Simulation summary

formula & symmetry & method & remark & result \\
\hline
PdSrBa$_2$ & Immm & r²SCAN+rVV10 & - & unscreened Drude plasma frequency ħω_p 1.88 eV; minimum unscreened ħω_p over polarizations 1.81 eV; first (lowest) plasmon energy 6.75 eV; −ε$_1$/ε$_2$ at 633 nm 0.44; percentage of solar radiation absorbed by an opaque slab 45 %; visible light transmittance of a 10 nm film 48 % \\
Ga$_2$Au$_7$ & P-62m & DFT-r2SCAN & - & unscreened Drude plasma frequency ħω_p 5.17 eV; minimum unscreened ħω_p over polarizations 4.46 eV; −ε$_1$/ε$_2$ at 633 nm 0.85; percentage of solar radiation absorbed by an opaque slab 26 %; visible light transmittance of a 10 nm film 25 %; hyperbolic bandwidth 0.00 eV \\
Ag6AuZn5 & Immm & DFT-r2SCAN & - & calculated bandgap energy 0.00 eV \\
Ba2Cu2PuS5 & C2/m & DFT-r2SCAN & - & magnitude of C$_Q$(Cu) 10.6 MHz; highest zero-field quadrupole resonance frequency of the Cu nuclei 5.47 MHz \\
InNi$_2$Ge & P2$_1$/m & DFT-r2SCAN & - & G 48.9 GPa; modulus of elasticity 130 GPa; Poisson ratio 0.33; mass per unit volume 8.35 g cm⁻³; bulk modulus of elasticity 122 GPa; A^U 0.74 \\
Mn$_6$WV$_5$ & Cmmm & DFT-r2SCAN & - & electronic density of states N(E$_F$) with SO coupling 0.66 per eV per atom; cohesive energy E$_c$ including the spin-orbit interaction 4.31 eV atom⁻¹ \\
Cs3LiMn2Br9 & P-3m1 & r²SCAN+U+rVV10 & - & calculated band gap in the semiconducting spin channel 3.68 eV \\
InAg$_2$SiTe$_4$ & Fmm2 & r²SCAN+rVV10 & - & elastic stiffness constant C$_{11}$ 45.8 GPa; elastic stiffness constant C$_{12}$ 29.2 GPa; elastic stiffness constant C$_{13}$ 30.8 GPa; elastic stiffness constant C$_{22}$ 93.2 GPa; elastic stiffness constant C$_{23}$ 44.0 GPa; elastic stiffness constant C$_{33}$ 42.4 GPa \\
RbKH & R-3m & r²SCAN+rVV10 & - & calculated bandgap energy 0.00 eV \\
In$_2$MnI$_8$ & C2/m & r²SCAN+U+rVV10 & - & conduction-band effective mass 0.57 m_e \\
Sr2PdMoO6 & C2/m & DFT-r2SCAN & - & ΔH$_f$ -2.32 eV atom⁻¹ \\
Ir$_2$RhFe$_5$ & I4/mmm & DFT-r2SCAN & - & unscreened Drude plasma frequency ħω_p 4.75 eV; minimum unscreened ħω_p over polarizations 4.66 eV; first (lowest) plasmon energy 20.05 eV; percentage of solar radiation absorbed by an opaque slab 40 %; visible light transmittance of a 10 nm film 19 %; hyperbolic bandwidth 0.00 eV \\
AlRb$_3$H$_6$ & Fm-3m & DFT-r2SCAN & - & conduction-band effective mass 0.40 m_e \\
Pd$_2$SrP & Pnma & DFT-r2SCAN & - & ε$_2$^inter(3 eV) 12; ε$_2$^inter(5 eV) 5.8 \\
SnBeCu$_2$Se$_4$ & I-4 & DFT-r2SCAN & - & Cu 3d orbital occupancy per atom 9.8; centre of gravity of the occupied Cu 3d states with respect to the top of the valence band -1.82 eV; Sn 5s orbital occupancy per atom 1.3; centre of gravity of the occupied Sn 5s states with respect to the top of the valence band -8.38 eV; Sn 5p orbital occupancy per atom 2.0; Se 4p orbital occupancy per atom 4.6 \\
PdRh$_9$Cr$_2$ & P4/mmm & DFT-r2SCAN & - & density of electronic states at ε$_F$ 0.91 per eV per atom \\
Fe$_2$Sc$_3$Si$_4$ & C2/m & DFT-r2SCAN & - & density of electronic states at ε$_F$ 0.41 per eV per atom \\
MnLaN$_3$ & Cmcm & DFT-r2SCAN & - & nearest-neighbour N–N distance 1.27 Å; d$_{NN}$(Mn–N) 1.82 Å; d$_{NN}$(La–N) 2.57 Å \\
MgMo$_2$O$_{10}$P$_2$ & P1 & r²SCAN+U & - & largest on-site spin moment (sphere-integrated) 1.63 Bohr magnetons \\
KCdBr2F & P21/m & r²SCAN+rVV10 & - & V$_{zz}$(F) 6.24 ×10²¹ V/m²; asymmetry parameter of the electric field gradient at F 0.13 \\
CrTlBr$_2$F & P4/mmm & r²SCAN+U+rVV10 & - & V$_{zz}$(Br) 15.3 ×10²¹ V/m²; asymmetry parameter of the electric field gradient at Br 0.69; magnitude of C$_Q$(Br) 114 MHz; highest zero-field quadrupole resonance frequency of the Br nuclei 61.4 MHz; V$_{zz}$(F) 11.8 ×10²¹ V/m²; asymmetry parameter of the electric field gradient at F 0.00 \\
Pd$_2$IrSr$_8$ & C2/m & r²SCAN+rVV10 & - & intraband plasma frequency 2.22 eV; Fermi-surface rms average of v$_F$ 3.83 ×10⁵ m/s; λ × ρ$_0$ 41.7 ×10⁻¹⁶ Ω m²; smallest principal plasma frequency 1.60 eV; plasma frequency along the direction where it is highest 2.68 eV; ρ$_{0λ}$ along the best axis 32.0 ×10⁻¹⁶ Ω m² \\
cubic perovskite barium zirconate & - & DFT-r2SCAN & - & DOS effective mass m$_d$* of the conduction band 1.5 m_e; CB effective density of states at room temperature 4.8e+19 per cm³; energy separation to the next conduction band 0.00 eV; hole effective mass 2.0 m_e; m*$_{DOS}$,h 6.8 m_e; valence band effective density of states N$_v$ at room temperature 4.4e+20 per cm³ \\
In$_2$Mg$_2$Sr & I4/mmm & DFT-r2SCAN & - & real part of the dielectric constant at a wavelength of 633 nm -12; imaginary part of the dielectric constant at a wavelength of 633 nm 20 \\
ErCeRb$_2$Se$_4$ & P2/m & r²SCAN+rVV10 shifted to the HSE06 gap & - & long-wavelength index of refraction 2.09; ion-clamped dielectric constant 4.36; real refractive index (589 nm) 2.16; birefringence in the long-wavelength limit 0.092; birefringence at a wavelength of 589 nm 0.110; Abbe's number 21 \\
SnKCsF$_6$ & P312 & r²SCAN+SOC & - & SOC-induced valence-band spin splitting 0.00 meV; SOC-induced conduction-band spin splitting 0.00 meV \\
Sn$_2$AgBa$_8$ & C2/m & DFT-r2SCAN & - & calculated E$_g$^SOC 0.00 eV \\
Heusler InCu$_2$Dy & - & DFT-r2SCAN & - & density of electronic states at ε$_F$ 0.32 per eV per atom \\
Ca2YSnN & P4/mmm & DFT-r2SCAN & - & ρλ along the worst axis 290 ×10⁻¹⁶ Ω m² \\
PtPdSrP & Imm2 & DFT-r2SCAN & - & Pd 4d orbital occupancy per atom 9.4; Pd 4d-band center vs. E$_F$ (occupied states) -2.71 eV; Pt 5d orbital occupancy per atom 9.1; Pt 5d-band center vs. E$_F$ (occupied states) -3.07 eV; P 3p orbital occupancy per atom 3.8; P 3p-band center vs. E$_F$ (occupied states) -4.17 eV \\
PtNiY$_2$ & Amm2 & DFT-r2SCAN & metallic, and in good metals electrons carry most of the heat & bulk modulus divided by modulus of rigidity 3.66; compressional wave velocity 3.92 km s⁻¹; transverse acoustic velocity 1.75 km s⁻¹; average sound velocity 1.98 km s⁻¹; Debye temperature T$_D$ 213 K; minimal lattice thermal conductivity (k$_{min}$) 0.54 W/m-K \\
Zn$_4$Cu$_2$Pt & I4/mmm & DFT-r2SCAN & - & Pt 5d partial density of states at the Fermi level per eV per Pt atom 0.22; Cu 3d partial density of states at the Fermi level per eV per Cu atom 0.058; Zn 3d partial density of states at the Fermi level per eV per Zn atom 0.004 \\